Computed values

## ZnGa₄As₄S (R3m), neutral arsenic vacancy, lattice site 3a (0 0 0.95), μ_As at the As-rich limit
r2SCAN results
remark: ends as Zn on As's site beside a vacancy of Zn
unrelaxed formation energy: 4.18 eV

## Sr3Al2As4 (C2/c), neutral As vacancy, site 8f at 0.16 0.08 0.57, As-rich
r2SCAN+rVV10 results
unrelaxed formation energy: 3.79 eV
change of net moment: 1 μB

## Rh₂Zn₁₁ (I4̄3m), neutral zinc vacancy, Wyckoff position 8c at (0.39, 0.39, 0.39), Zn-rich limit
r2SCAN results
unrelaxed formation energy: 1.34 eV
change of net moment: 0.0 μB

## 3R-WS2 (R3m), neutral W vacancy, W-rich
r2SCAN+rVV10 results
unrelaxed formation energy: 7.09 eV
change of net moment: 0.0 μB

## SrNi₂P₂ (I4/mmm), neutral strontium vacancy, Sr-rich
r2SCAN results
unrelaxed formation energy: 3.53 eV
change of net moment: 0.0 μB

## RhPdZnAl (P4mm), neutral zinc vacancy, Zn-rich
r2SCAN results
unrelaxed formation energy: 1.51 eV
change of net moment: 0.0 μB

## Hf3Ge (P42/n), neutral Hf vacancy, site 8g at 0.11 0.22 0.03, Hf-rich
r2SCAN results
unrelaxed formation energy: 3.09 eV

## Rb₆PtSn (Amm2), neutral tin vacancy, Sn-rich
r2SCAN results
remark: Another defect let the crystal relax to a form that is 6 meV per atom lower, so the crystal may be unstable, though in a metal so small a gain may come from the sampling of k-points
unrelaxed formation energy: 1.85 eV

## layered perovskite distrontium ruthenate (I4/mmm), neutral strontium vacancy, Sr-rich
r2SCAN results
unrelaxed formation energy: 6.92 eV
change of net moment: 2.1 μB

## epsilon-iron monosilicide, neutral silicon vacancy, Si-rich
r2SCAN results
unrelaxed formation energy: 2.46 eV
change of net moment: 2.2 μB

## K₆NbAs₃O (P2₁3), neutral oxygen vacancy, O-rich
r2SCAN+rVV10 results
unrelaxed formation energy: 6.29 eV
change of net moment: 0.0 μB

## ordered TiGe₀.₅Si₀.₅ (Amm2), neutral silicon vacancy, Si-rich
r2SCAN results
unrelaxed formation energy: 2.46 eV

## double perovskite barium indium tantalate, neutral tantalum vacancy, Ta-rich
r2SCAN results
unrelaxed formation energy: 20.08 eV
change of net moment: 1 μB

## CaB₂C₂ (I4/mcm), neutral boron vacancy, B-rich
r2SCAN results
unrelaxed formation energy: 5.46 eV
change of net moment: 1 μB

## Y₂Ir₃Ge₅ (Ibam), neutral yttrium vacancy, Y-rich
r2SCAN results
unrelaxed formation energy: 4.61 eV
change of net moment: 0.0 μB

## alpha-PbO2-type germanium dioxide (Pbcn), neutral oxygen vacancy, O-rich
r2SCAN results
unrelaxed formation energy: 5.18 eV
change of net moment: 0.0 μB

## barium hexafluoroiridate(IV) (R3̄), neutral barium vacancy, Ba-rich
r2SCAN results
unrelaxed formation energy: 11.25 eV
change of net moment: 2 μB

## Mo₅Ge₃ (I4/mcm), neutral germanium vacancy, lattice site 4a (0 0 0.25), μ_Ge at the Ge-rich limit
r2SCAN results
unrelaxed formation energy: 1.57 eV
change of net moment: 0.0 μB

## Sr3Ga3Ge2SbO14 (P321), neutral Ga vacancy, Ga-rich
r2SCAN results
unrelaxed formation energy: 10.92 eV
change of net moment: 1 μB

## SrCo₂Ge₂ (I4/mmm), neutral cobalt vacancy, Co-rich
r2SCAN results
unrelaxed formation energy: 1.09 eV
change of net moment: 1.2 μB

## Hf6Rh7Al16 (Fm-3m), neutral Al vacancy, site 32f at 0.34 0.34 0.34, Al-rich
r2SCAN results
unrelaxed formation energy: 2.83 eV
change of net moment: 0.0 μB

## TaMoN (P4/nmm), neutral nitrogen vacancy, N-rich
r2SCAN results
unrelaxed formation energy: 3.48 eV
change of net moment: 0.0 μB

## Sr₂Cu₂ZnO₂S₂ (I4/mmm), neutral sulfur vacancy, S-rich
r2SCAN results
unrelaxed formation energy: 3.73 eV
change of net moment: 0.0 μB

## IrGe (Pnma), neutral Ir vacancy, Ir-rich
r2SCAN results
unrelaxed formation energy: 1.09 eV
change of net moment: 0.0 μB